Simulation summary

monoclinic Ge5Si3 [Pm] (biaxially strained by +2.4% in the (001) plane) was studied in MACE-MPA-0 (machine-learned potential) (remark: without LO-TO splitting), where its ω_max(Γ) equals 319 cm⁻¹.